Calculations on LiSbTe3O12 in No. 3 with r²SCAN yield a heat of formation of -1.19 eV/atom. With r²SCAN, we obtain for Y2RhSi3 in No. 191 an elastic constant C11 of 262 GPa, an elastic constant C12 of 86.2 GPa, an elastic constant C13 of 60.0 GPa, an elastic constant C33 of 130 GPa and an elastic constant C44 of 59.7 GPa. With HSE06, we obtain for AcSeI in P4/nmm a computed E_g^dir of 3.46 eV, a computed electronic band gap E_g with SOC included of 3.35 eV and a computed lowest direct bandgap including spin-orbit interaction of 3.42 eV. Calculations on Ta15Nb in No. 65 with r²SCAN yield a real part of the dielectric function at 633 nm of -4.5 and an ε_2 at 633 nm of 6.5.